At the r²SCAN+rVV10 level, a 3-atom Ir cluster on α-cristobalite SiO2(101) with 4.9 Si-H per nm² (lowest form found, including any reaction with the surface) (remark: it reacts with the surface, and a lower structure may well be missing) shows a min. d(Ir–Ir), intracluster of 2.43 Å, a shortest adsorbate–H(surface) distance of 1.54 Å, a sum of the Bader charges of the cluster atoms of -1.65 e, a sum of the Hirshfeld spin moments of the cluster atoms of 0.9 μB and an adhesion energy of the cluster to the support, without cluster relaxation energy (positive = attractive) of 8.13 eV.

At the r²SCAN+rVV10 level, a 2-atom Ir cluster on monolayer MoS2 (lowest flat-lying form) shows a min. d(Ir–Ir), intracluster of 2.62 Å, a shortest adsorbate–S(surface) distance of 2.17 Å, a sum of the Bader charges of the cluster atoms of 0.23 e, a sum of the Hirshfeld spin moments of the cluster atoms of 0.0 μB and an adhesion energy of the cluster to the support, without cluster relaxation energy (positive = attractive) of 4.49 eV.

At the r²SCAN+rVV10 level, a 5-atom Ir cluster on hydroxylated α-Al2O3(0001), with 15.3 bridging OH per nm² (lowest heaped or upright form) shows a min. d(Ir–Ir), intracluster of 2.35 Å, a shortest adsorbate–O(surface) distance of 2.13 Å, a sum of the Bader charges of the cluster atoms of -0.18 e, a sum of the Hirshfeld spin moments of the cluster atoms of 4.8 μB and an adhesion energy of the cluster to the support, without cluster relaxation energy (positive = attractive) of 2.93 eV.

At the r²SCAN+rVV10 level, 2-atom Ir nucleus on an Ag(111) substrate (lowest-energy flat-lying configuration) shows a min. d(Ir–Ir), intracluster of 2.34 Å, a shortest adsorbate–Ag(surface) distance of 2.64 Å, a sum of the Bader charges of the cluster atoms of -0.44 e, a sum of the Hirshfeld spin moments of the cluster atoms of 3.0 μB and an adhesion energy of the cluster to the support, without cluster relaxation energy (positive = attractive) of 4.80 eV.

According to r²SCAN+rVV10, a 2-atom Ir cluster on Si(111), with one H on each top Si atom (lowest form found, including any reaction with the surface) (remark: it reacts with the surface, and a lower structure may well be missing) has a min. d(Ir–Ir), intracluster of 2.90 Å, a shortest adsorbate–H(surface) distance of 1.59 Å, a sum of the Hirshfeld spin moments of the cluster atoms of 0.0 μB and an adhesion energy of the cluster to the support, without cluster relaxation energy (positive = attractive) of 9.54 eV.

According to r²SCAN+rVV10, a supported Ir4 cluster on the bare (10-10) facet of ZnO in the wurtzite (B4) structure (most stable three-dimensional or standing geometry) has a min. d(Ir–Ir), intracluster of 2.36 Å, a shortest adsorbate–O(surface) distance of 2.09 Å, a sum of the Bader charges of the cluster atoms of 0.13 e, a sum of the Hirshfeld spin moments of the cluster atoms of 1.9 μB and an adhesion energy of the cluster to the support, without cluster relaxation energy (positive = attractive) of 6.76 eV.

According to r²SCAN+rVV10, Ir_5 on clean NiAl(110) (most stable three-dimensional or standing geometry) has a min. d(Ir–Ir), intracluster of 2.51 Å, a shortest adsorbate–Al(surface) distance of 2.37 Å, a sum of the Hirshfeld spin moments of the cluster atoms of 2.3 μB and an adhesion energy of the cluster to the support, without cluster relaxation energy (positive = attractive) of 13.11 eV.

According to r²SCAN+rVV10, a 3-atom Ir cluster on graphene (lowest heaped or upright form) has a min. d(Ir–Ir), intracluster of 2.32 Å, a shortest adsorbate–C(surface) distance of 2.32 Å, a sum of the Bader charges of the cluster atoms of 0.14 e, a sum of the Hirshfeld spin moments of the cluster atoms of 2.8 μB and an adhesion energy of the cluster to the support, without cluster relaxation energy (positive = attractive) of 2.07 eV.

At the r²SCAN+rVV10 level, Ir_5 on clean TiN(100) (lowest-energy flat-lying configuration) shows a min. d(Ir–Ir), intracluster of 2.50 Å, a shortest adsorbate–N(surface) distance of 1.97 Å, a sum of the Bader charges of the cluster atoms of -1.79 e, a sum of the Hirshfeld spin moments of the cluster atoms of 1.2 μB and an adhesion energy of the cluster to the support, without cluster relaxation energy (positive = attractive) of 12.32 eV.

At the DFT-PBEsol level, a 2-atom Ir cluster on bare β-Mo2N(001) (lowest heaped or upright form) shows a min. d(Ir–Ir), intracluster of 2.24 Å, a shortest adsorbate–Mo(surface) distance of 2.59 Å, a sum of the Bader charges of the cluster atoms of -0.87 e, a sum of the Hirshfeld spin moments of the cluster atoms of 0.9 μB and an adhesion energy of the cluster to the support, without cluster relaxation energy (positive = attractive) of 6.34 eV.

At the r²SCAN+rVV10 level, Ir_3 on clean MgO(100) (lowest-energy flat-lying configuration) shows a min. d(Ir–Ir), intracluster of 2.34 Å, a shortest adsorbate–O(surface) distance of 2.01 Å, a sum of the Bader charges of the cluster atoms of -0.83 e, a sum of the Hirshfeld spin moments of the cluster atoms of 2.8 μB and an adhesion energy of the cluster to the support, without cluster relaxation energy (positive = attractive) of 4.16 eV.

According to r²SCAN+rVV10, Ir_6 on single-layer WSe2 (lowest-energy flat-lying configuration) (remark: the program warned about an electronic state) has a min. d(Ir–Ir), intracluster of 2.29 Å, a shortest adsorbate–Se(surface) distance of 2.36 Å, a sum of the Bader charges of the cluster atoms of -0.10 e, a sum of the Hirshfeld spin moments of the cluster atoms of 3.7 μB and an adhesion energy of the cluster to the support, without cluster relaxation energy (positive = attractive) of 3.41 eV.